{"compound": "tetragonal Ba2SbZnN", "space_group": "P4/mmm", "method": "HISS+SOC", "remark": "doubtful", "electronic density of states near the Fermi level (within about 0.2 eV) [states/eV per atom]": 0.520}
{"compound": "orthorhombic TiNbSi2", "space_group": "Pmc21", "method": "DFT (PBEsol)", "electronic density of states near the Fermi level (within about 0.2 eV) [states/eV per atom]": 0.556, "Hill-averaged shear modulus GH [GPa]": 105.4, "E_Hill [GPa]": 264.1, "νH": 0.253, "isotropic aggregate VP [km/s]": 7.601, "polycrystalline shear wave velocity [km/s]": 4.370}
{"compound": "Ca2SeS2", "space_group": "C2/m", "method": "r2SCAN meta-GGA", "calculated lowest direct bandgap [eV]": 1.246}
{"compound": "rhombohedral InGaZnO4", "space_group": "R3m", "system": "biaxial ε∥ = -2%, (0001) plane", "method": "SevenNet-0 (machine-learned potential)", "atomic volume [Å^3/atom]": 11.9}
{"compound": "cubic HfPtSi", "space_group": "F-43m", "method": "M11-L", "electron effective mass m* [m₀]": 1.18}
{"compound": "monoclinic Au2CdGeSeSTe2", "space_group": "Cm", "method": "r2SCAN meta-GGA", "volumetric mass density [g cm⁻³]": 7.133, "mean distance to the closest neighbouring atom [Å]": 2.474, "lattice constant a [Å]": 8.534, "unit-cell edge length b [Å]": 8.676, "c-axis length [Å]": 7.300, "β (conventional cell) [°]": 125.5}
{"compound": "orthorhombic NiSbO2", "space_group": "C2221", "system": "ε_[100] = +2%, uniaxial", "method": "MACE-MPA-0 (machine-learned potential)", "remark": "doubtful: it relaxed to a cell whose proportions differ from the given one's by over 8%; without LO-TO splitting", "maximum zone-center phonon frequency (no LO-TO splitting) [1/cm]": 516}
{"compound": "monoclinic Hf3SnO8", "space_group": "P2", "method": "r2SCAN meta-GGA", "average bond length from Sn to its 6 closest atoms [Å]": 2.074, "average bond length from Hf to its 6 closest atoms [Å]": 2.095}
{"compound": "body-centered cubic V", "system": "R-3m starting geometry", "method": "PBEsol+DMFT", "maximum dynamically screened moment of a d shell in the paramagnetic state [μ_B]": 0.340, "highest instantaneous on-site magnetic moment of the d electrons [μ_B]": 1.932, "quasiparticle mass enhancement factor m*/mb": 1.356}
{"compound": "tetragonal Sc2HfIn3", "space_group": "P4/mmm", "method": "DFT (PBEsol)", "atomic volume [Å^3/atom]": 21.2}
{"compound": "tetragonal BaAg2PtSi", "space_group": "I4mm", "method": "HSE06 hybrid DFT", "remark": "without LO-TO splitting", "maximum zone-center phonon frequency (no LO-TO splitting) [1/cm]": 350}
{"compound": "trigonal ordered SnW0.5Mo0.5Se4", "space_group": "P3m1", "method": "r2SCAN+rVV10", "electronic density of states near the Fermi level (within about 0.4 eV) [states/eV per atom]": 0.187}
{"compound": "hexagonal CaCN2", "space_group": "P63/mmc", "method": "HSE06 hybrid DFT", "calculated lowest direct bandgap [eV]": 4.812}
{"compound": "monoclinic ordered Sr0.25Ca0.75Ge", "space_group": "Cm", "method": "MACE-MPA-0 (machine-learned potential)", "polycrystalline shear wave velocity [km/s]": 2.766, "Debye temperature from elastic wave velocities [K]": 307.2}
{"compound": "trigonal Ti3SSe5", "space_group": "P3m1", "method": "GFN1-xTB (tight binding)", "remark": "doubtful: it relaxed to a cell whose proportions differ from the given one's by over 8%; without LO-TO splitting", "maximum zone-center phonon frequency (no LO-TO splitting) [1/cm]": 275}
{"compound": "tetragonal PbSnS2", "space_group": "P4/mmm", "method": "DFT (PBEsol)", "ΔHf [eV per atom]": -0.50}